DFT results

[HISS + one-dimensional multiphonon theory with HSE06 coupling] o-hafnium oxide [Pca21], Sr on the Hf site (SrHf), total magnetization (μB): 2 for q = +2, 1 for q = +1, metastable minimum for q = +1 (remark: the same atoms are lower as another defect; such values missed their lab check badly, and real capture can be far faster): direct multiphonon-emission cross section for valence-band hole capture at room temperature, q = +1 = 1.9e-16 cm²